| formula | space group | system | method | result |
|---|---|---|---|---|
| MgBe2P2 | No. 164 | -2.4% strain along the [11-20] axis, no transverse cell relaxation | LDA | mean nearest-neighbour distance 2.246 Å; d_min(Be–first shell) 2.154 Å; longest Be–X distance (X = first-shell neighbor) 2.199 Å |
| FeSi-type OsSi | - | +2% biaxial (111) strain at constant perpendicular cell length | GGA-PBEsol | mean nearest-neighbour distance 2.391 Å; d_min(Os–first shell) 2.372 Å; longest Os–X distance (X = first-shell neighbor) 2.444 Å |
| BVCSi | No. 160 | in the BVCGe lattice | PBE+D3(BJ) | mean nearest-neighbour distance 1.951 Å; ⟨d⟩ from the Si site to its 13 NNs 2.898 Å |
| MoSi3C4 | No. 156 | +2.25% shear deformation between [11-20] and [1-100] | r²SCAN | mean nearest-neighbour distance 1.897 Å; d_min(C–first shell) 1.877 Å; longest C–X distance (X = first-shell neighbor) 2.122 Å |
| cubic BaTiO3 | No. 221 | +3.6% shear deformation between [001] and [110] | r²SCAN | mean nearest-neighbour distance 2.157 Å; d_min(Ba–first shell) 2.791 Å; longest Ba–X distance (X = first-shell neighbor) 2.863 Å |
| BaSrTi2O6 | No. 38 | +1% biaxial (010) strain at constant perpendicular cell length | GGA-PBEsol | mean nearest-neighbour distance 2.062 Å; d_min(Ti–first shell) 1.870 Å; longest Ti–X distance (X = first-shell neighbor) 2.111 Å |
| ScSbSeTe2 | - | free-standing 2D crystal | GGA-PBEsol | mean nearest-neighbour distance 2.866 Å; thickness between the outermost atoms 6.825 Å; a 4.060 Å; ⟨d⟩ from the Sc site to its 6 NNs 2.832 Å |
| HfWO4 | No. 4 | +3% shear deformation between [100] and [010] | GGA-PBEsol | mean nearest-neighbour distance 2.044 Å; d_min(W–first shell) 1.988 Å; longest W–X distance (X = first-shell neighbor) 2.169 Å |
| PtHg2 | No. 123 | +3% strain along the [110] axis, no transverse cell relaxation | r²SCAN | mean nearest-neighbour distance 2.844 Å; d_min(Pt–first shell) 2.844 Å; longest Pt–X distance (X = first-shell neighbor) 2.956 Å |
| PtCu5Sn6 | No. 12 | +3% biaxial (001) strain at constant perpendicular cell length | GGA-PBEsol | mean nearest-neighbour distance 2.630 Å; d_min(Sn–first shell) 2.689 Å; longest Sn–X distance (X = first-shell neighbor) 2.811 Å |
| GeTiO4 | P21/c | on the lattice of GeSiO4 | GGA-PBE | mean nearest-neighbour distance 1.841 Å; ⟨d⟩ from the Ti site to its 6 NNs 1.893 Å |
| Sn3Al | No. 123 | in the In3Al lattice | GGA-PBE | mean nearest-neighbour distance 3.130 Å; ⟨d⟩ from the Sn site to its 12 NNs 3.325 Å |
| ordered ReSe0.75Te1.25 | No. 156 | in the W4Se3Te5 lattice | rev-vdW-DF2 | mean nearest-neighbour distance 2.623 Å; ⟨d⟩ from the Re site to its 6 NNs 2.650 Å |
| monoclinic HfO2 | P21/c | +1.8% shear strain between [100] and [010] | GGA-PBE | mean nearest-neighbour distance 2.079 Å; d_min(Hf–first shell) 2.032 Å; longest Hf–X distance (X = first-shell neighbor) 2.275 Å |
| Fe3CoB4 | No. 6 | -2.25% biaxial (001) strain at constant perpendicular cell length | GGA-PBE | mean nearest-neighbour distance 1.926 Å; d_min(Co–first shell) 2.069 Å; longest Co–X distance (X = first-shell neighbor) 2.117 Å |
| Ta4WC5 | R-3m | +1.5% biaxial strain in the (0001) plane, other dimensions held | GGA-PBE | mean nearest-neighbour distance 2.247 Å; d_min(C–first shell) 2.228 Å; longest C–X distance (X = first-shell neighbor) 2.266 Å |